The reaction O-H* + AlH3(NEtMe2) → O-AlH2(NEtMe2)* + H2 (first ligand exchange) on α-cristobalite SiO2(101) surface with 4.9 single silanol groups/nm² (computational cell spanning 1.63 nm^2) was studied in r²SCAN+rVV10, where its dTS(H-H) for the new bond equals 1.49 Å, its TS bond length of the new Al-O bond equals 2.41 Å, its TS bond length of the scissile O-H bond equals 0.99 Å and its TS bond length of the scissile Al-H bond equals 1.69 Å.

Random substitution of aluminum by silver in cubic scandium trialuminide [Pm-3m] (Al-site fraction 8%, overall site fraction 5.8/100) was studied in r²SCAN on PBEsol geometries, where its approximate percentage of the projected density of states at EF on Sc atoms equals 68 %, its approximate percentage of the projected density of states at EF on Al atoms equals 25 % and its approximate percentage of the projected density of states at EF on Ag atoms equals 7 %.

Within ωB97X-D3(BJ), the transition state of the gas-phase reaction MoH2Cp2 + SiCl(OSiH3)3 → MoHCp2Cl + SiH(OSiH3)3 (singlet path; second reactant: a molecular model of a chloride; surface modeled: silica) is found to have a forming Si–H bond length of 1.48 Å and a Mayer bond order (MBO) of the Si–H bond being formed of 0.75.

Within RPBE, Mn at the Mo(110)/TiN(001) coincidence interface (0.84 nm² of interface per solute atom, surface cell ratio 12:10, relative rotation 26.2°, residual TiN strain -1.9% / -4.1%) (remark: the same calculation in r2SCAN missed its lab check; an idealized interface, with no sites tried inside the TiN; the fracture surfaces are metastable) is found to have a Rice-Wang change in cleavage work per impurity atom (negative when embrittling), impurity left on the TiN side of the cleaved interface of 2.45 eV.

An In atom (neighbours O at 2.04, 2.09, 2.14, 2.16 and 2.29 Å; nearest metal In at 3.07 Å; 2.15 Å from the defect) at an O vacancy (charge +2; the missing O was bonded to 3 In; nearest metals In at 2.1 Å, In at 2.3 Å, In at 2.4 Å, In at 3.0 Å and In at 3.2 Å) in amorphous In-Ga-Zn oxide (In:Ga:Zn = 5:1:6) was studied in HSE06 ΔSCF on r²SCAN geometries (remark: not checked against measurements; a learned potential made the glass; without the cell's charged background, about 0.2 eV higher per unit of positive charge), where its In 3d XPS binding energy shift vs. the mean over In atoms in the defect-free film equals 0.24 eV.

a V_O–F pair near the SiO2/GaN heterointerface on the polar faces (1.2 Å from the Ga-face GaN (0001) interface (interface 1) into the amorphous SiO2) was studied in r2SCAN (remark: one site in one model; not checked against measurements), where its Eb,F (positive if bound) w.r.t. interstitial F 4.2 Å into amorphous SiO2 at EF = EV(GaN) equals 2.96 eV, its EB for F relative to F_i 4.2 Å into a-SiO2 (EF at GaN midgap, EB > 0 bound) equals 2.96 eV and its E_bind(F) referenced to F interstitial 4.2 Å deep in a-SiO2, EF = EC of GaN, positive for binding equals 1.57 eV.

Within RPBE//rev-vdW-DF2, the surface reaction AlH(CH3)2(ads) → AlH(CH3)(ads) + CH3(ads) on Al/Ir-terminated IrAl(110) with preadsorbed Ir at a coverage of 15.6 nm⁻² (periodic surface cell of 1.02 square nanometres) (remark: this method puts whole depositions too far uphill; a bond is so stretched that an adsorbate may be little more than its pieces; a pose with a barely broken bond is lower; an adsorbed state may be short-lived; it may split as it lands) is found to have a reaction energy with each species adsorbed separately of -0.86 eV.

gaseous Pd(C11H5F6N2)(hfac) (C11H5F6N2 has SMILES FC(F)(F)c1cc(C(F)(F)F)c(-c2ccccn2)[n-]1) (from the crystal with space group P-1, 8 formula units per primitive cell) was studied in rev-vdW-DF2, where its dipole moment μ equals 6.26 D, its mean Pd-O bond length equals 2.002 Å and its mean Pd-N bond length equals 2.001 Å.